[HSE06 hybrid DFT] SrHfO3 (R-3c): calculated largest eigenvalue gap in the neighborhood of the Fermi level = 5.777 eV, calculated HOMO-LUMO energy gap ΔEHL = 5.777 eV [experimental value: SrHfO3 (cubic perovskite, Pm-3m): band gap 6.1 eV]
[HSE06 hybrid DFT] In2AlP3 (C222), neutral P antisite on the In site (site 2 of 3), 48-atom supercell: calculated largest eigenvalue gap in the neighborhood of the Fermi level = 1.170 eV, calculated HOMO-LUMO energy gap ΔEHL = 0.811 eV
[HSE06 hybrid DFT] orthorhombic-II HfO2, Hf-site Mn, 1 out of 8: calculated largest eigenvalue gap in the neighborhood of the Fermi level = 3.309 eV, calculated HOMO-LUMO energy gap ΔEHL = 3.309 eV, total spin moment ms of the cell = 3 Bohr magnetons [experimental value: undoped HfO2 (monoclinic, P21/c): band gap 5.7 eV]
[r2SCAN meta-GGA] MnPd2O6 (P-31m): calculated largest eigenvalue gap in the neighborhood of the Fermi level = 1.141 eV, calculated HOMO-LUMO energy gap ΔEHL = 1.141 eV
[rVV10] Sn2ZrF8 (C2/m): calculated largest eigenvalue gap in the neighborhood of the Fermi level = 3.732 eV, calculated HOMO-LUMO energy gap ΔEHL = 3.732 eV
[r²SCAN0] YbMgSn (P31m), neutral Sn vacancy (next to 3 Mg and 6 Yb), 27-atom cell (remark: 4f levels left out): calculated largest eigenvalue gap in the neighborhood of the Fermi level = 0.324 eV, calculated HOMO-LUMO energy gap ΔEHL = 0.000 eV
[DD-r²SCANH] Si4C3Ge (Pmc21): calculated largest eigenvalue gap in the neighborhood of the Fermi level = 1.436 eV, calculated HOMO-LUMO energy gap ΔEHL = 1.436 eV
[HSE06 hybrid DFT] Na2TlInS4 (P2/m), Zn substituting for Tl, 1 in 4: calculated largest eigenvalue gap in the neighborhood of the Fermi level = 1.611 eV, calculated HOMO-LUMO energy gap ΔEHL = 0.000 eV
[HSE06 hybrid DFT] Be2CuGaSe4 (I-42m), Cu-site Ag, 1 out of 4: calculated largest eigenvalue gap in the neighborhood of the Fermi level = 2.752 eV, calculated HOMO-LUMO energy gap ΔEHL = 2.752 eV
[HSE06+D3(BJ)] MgC5P2H16O9Cl2 (P-1), neutral vacancy on the C sublattice (site 3 of 5), 70-atom supercell: calculated largest eigenvalue gap in the neighborhood of the Fermi level = 6.288 eV, calculated HOMO-LUMO energy gap ΔEHL = 6.288 eV
[HSE06 hybrid DFT] SrCu2B2O6 (I4/mcm), Ge substituting for B, 1 in 8 (remark: not the ground state): calculated largest eigenvalue gap in the neighborhood of the Fermi level = 2.030 eV, calculated HOMO-LUMO energy gap ΔEHL = 2.030 eV, maximum local spin moment = 0.780 Bohr magnetons
[WC] CsLaIn2I6 (R3), Cd substituting for In (site 1 of 2), 25% Cd: calculated largest eigenvalue gap in the neighborhood of the Fermi level = 1.027 eV, calculated HOMO-LUMO energy gap ΔEHL = 0.081 eV